germanium–silicon with 15% silicon content, grown at 575 °C and doped with gallium to 10^19.8 atoms/cm³
functional: HSE (25% exact exchange in Si, 33% in Ge) defect energies with mass action
remark: an upper limit
log₁₀ of the charge carried by compensating defects in e per cm³: 12

WS2, doped with 10^20.35 cm⁻³ Ta, grown at 1100 °C with anion share 0.85
functional: our DFT code (r2SCAN)
remark: an upper limit
log₁₀ of the charge carried by compensating defects in e per cm³: 12

WS2, doped with 10^17 cm⁻³ C, grown at 900 °C with anion share 1
functional: VASP (PBEsol with hybrid band edges)
remark: an upper limit
log₁₀ of the charge carried by compensating defects in e per cm³: 12

4H-SiC, doped with 10^17.4 cm⁻³ Ga, grown at 1525 °C with anion share 1
functional: our DFT code (r2SCAN)
remark: an upper limit
log₁₀ of the charge carried by compensating defects in e per cm³: 12

GaAs grown in a hydrogen ambient (10^−1 bar, 475 °C, anion share 0.33) with Zn at a doping level of 10^17 cm⁻³ and given a post-growth anneal at 475 °C
functional: HSE (33% exact exchange) defect energies in mass action
remark: an upper limit
log₁₀ of the charge carried by compensating defects in e per cm³: 12

zinc-doped GaSe with a dopant concentration of 10^16.5 cm⁻³, grown at 900 °C and anion share 0
functional: VASP (PBEsol with hybrid band edges)
log₁₀ of the charge carried by compensating defects in e per cm³: 17.56
solute supersaturation Δμ: -0.969 eV

MoS2, doped with 10^18.5 cm⁻³ P and 10^16.6 cm⁻³ O, grown at 1100 °C with anion share 0.55 and 10^−4 bar of hydrogen, annealed at 600 °C
functional: our DFT code (r2SCAN)
remark: hydrogen from H2 or its compound with the anion, whichever gives it the lower chemical potential; an upper limit
log₁₀ of the charge carried by compensating defects in e per cm³: 12

Cu2O, doped with 10^15.2 cm⁻³ Li, grown at 450 °C with anion share 1
functional: VASP (PBEsol)
log₁₀ of the charge carried by compensating defects in e per cm³: 12.69

niobium-doped MoTe<sub>2</sub> with a dopant concentration of 10^20.51 cm⁻³, grown at 800 °C and anion share 0.7
functional: our DFT code (r2SCAN)
remark: an upper limit
log₁₀ of the charge carried by compensating defects in e per cm³: 12

CuGaO<sub>2</sub> with Mg impurities at 10^18.5 cm⁻³, obtained under growth conditions of T = 1100 °C, anion share 1 and Cu share 1
functional: our DFT code (r2SCAN)
log₁₀ of the charge carried by compensating defects in e per cm³: 16.17

silicon–germanium with 5% germanium content, grown at 900 °C and doped with boron to 10^19.23 atoms/cm³
functional: VASP (PBEsol with hybrid band edges)
remark: an upper limit
log₁₀ of the charge carried by compensating defects in e per cm³: 12

thallium-doped SnO with a dopant concentration of 10^18.75 cm⁻³, grown at 300 °C and anion share 1
functional: our DFT code (r2SCAN)
remark: an upper limit
log₁₀ of the charge carried by compensating defects in e per cm³: 12

BAs, doped with 10^19.34 cm⁻³ Be, grown at 875 °C with anion share 0
functional: HSE (25% exact exchange, 33% in cubic BN) defect energies in mass action
remark: an upper limit
log₁₀ of the charge carried by compensating defects in e per cm³: 12

solid solution of 50 mol% GaSb in GaAs, Cd-doped at a level of 10^18.43 cm⁻³, after growth at 500 °C with anion share 0.06
functional: HSE (33% exact exchange) defect energies with PBEsol corrections in mass action
remark: an upper limit
log₁₀ of the charge carried by compensating defects in e per cm³: 12

4H-SiC:Al ([Al] = 10^17.8 cm⁻³, growth temperature 1400 °C, anion share 1)
functional: HSE06 defect energies in mass action
remark: an upper limit
log₁₀ of the charge carried by compensating defects in e per cm³: 12

WSe<sub>2</sub> grown in a hydrogen ambient (10^−0.5 bar, 675 °C, anion share 0.6) with Nb at a doping level of 10^20 cm⁻³ and given a post-growth anneal at 650 °C
functional: VASP (PBEsol with hybrid band edges)
remark: an upper limit
log₁₀ of the charge carried by compensating defects in e per cm³: 12

phosphorus-doped ZnTe with a dopant concentration of 10^17 cm⁻³, grown at 700 °C and anion share 0.5
functional: VASP (PBEsol)
remark: an upper limit
log₁₀ of the charge carried by compensating defects in e per cm³: 12

SnS, doped with 10^18.5 cm⁻³ Tl, grown at 300 °C with anion share 1
functional: VASP (PBEsol with hybrid band edges)
remark: an upper limit
log₁₀ of the charge carried by compensating defects in e per cm³: 12

Ge with 35% Si, doped with 10^20.12 cm⁻³ Ga and 10^20 cm⁻³ Sn, grown at 550 °C with 10^0 bar of hydrogen
functional: our DFT code (r2SCAN)
remark: an upper limit
log₁₀ of the charge carried by compensating defects in e per cm³: 12

MoTe2, doped with 10^20.1 cm⁻³ Sb, grown at 800 °C with anion share 0
functional: VASP (PBEsol with hybrid band edges)
remark: an upper limit
log₁₀ of the charge carried by compensating defects in e per cm³: 12

solid solution of 20 mol% GaSe in InSe, Cd-doped at a level of 10^16.7 cm⁻³, after growth at 650 °C with anion share 1
functional: VASP (PBEsol with hybrid band edges)
log₁₀ of the charge carried by compensating defects in e per cm³: 17.1
log10 of the solubility limit in cm⁻³: 17.68
solute supersaturation Δμ: -0.270 eV

as-grown Ge:Ga (Ga concentration 10^20.42 cm⁻³, growth at 700 °C)
functional: VASP (PBEsol)
remark: an upper limit
log₁₀ of the charge carried by compensating defects in e per cm³: 12

as-grown Si:B (B concentration 10^18 cm⁻³, growth at 650 °C)
functional: HSE (25% exact exchange in Si, 33% in Ge) defect energies with mass action
remark: an upper limit
log₁₀ of the charge carried by compensating defects in e per cm³: 12

solid solution of 10 mol% MoSe<sub>2</sub> in WSe<sub>2</sub>, Ta-doped at a level of 10^20.6 cm⁻³, after growth at 1100 °C with anion share 0.6
functional: VASP (PBEsol with hybrid band edges)
remark: an upper limit
log₁₀ of the charge carried by compensating defects in e per cm³: 12

solid solution of 40 mol% AlSb in GaSb, Be-doped at a level of 10^17.3 cm⁻³, grown under hydrogen (10^−3 bar, 400 °C, anion share 0.65) and thermally annealed at 350 °C
functional: VASP (PBEsol with hybrid band edges)
remark: an upper limit
log₁₀ of the charge carried by compensating defects in e per cm³: 12

GaAs grown in a hydrogen ambient (10^−1 bar, 550 °C, anion share 0.5) with Cd at a doping level of 10^19.18 cm⁻³ and given a post-growth anneal at 450 °C
functional: VASP (PBEsol)
remark: an upper limit
log₁₀ of the charge carried by compensating defects in e per cm³: 12

boron-doped diamond (C) with [B] = 10^20.38 cm⁻³ grown at 1700 °C
functional: HSE (25% exact exchange, 33% in cubic BN) defect energies in mass action
remark: an upper limit
log₁₀ of the charge carried by compensating defects in e per cm³: 12

beryllium-doped GaAs with a dopant concentration of 10^19 cm⁻³, grown at 600 °C and anion share 0.5
functional: our DFT code (r2SCAN)
remark: an upper limit
log₁₀ of the charge carried by compensating defects in e per cm³: 12

solid solution of 50 mol% GaSb in GaAs, Zn-doped at a level of 10^19.3 cm⁻³, after growth at 550 °C with anion share 0.3
functional: our DFT code (r2SCAN)
remark: an upper limit
log₁₀ of the charge carried by compensating defects in e per cm³: 12

as-grown Si:In (In concentration 10^15.3 cm⁻³, growth at 1100 °C)
functional: HSE (25% exact exchange in Si, 33% in Ge) defect energies with mass action
remark: an upper limit
log₁₀ of the charge carried by compensating defects in e per cm³: 12

zinc-doped InP with a dopant concentration of 10^16.72 cm⁻³, grown at 850 °C and anion share 0.55
functional: our DFT code (r2SCAN)
remark: an upper limit
log₁₀ of the charge carried by compensating defects in e per cm³: 12

arsenic-doped WSe<sub>2</sub> with a dopant concentration of 10^18.9 cm⁻³, grown at 1025 °C and anion share 0.25
functional: our DFT code (r2SCAN)
remark: an upper limit
log₁₀ of the charge carried by compensating defects in e per cm³: 12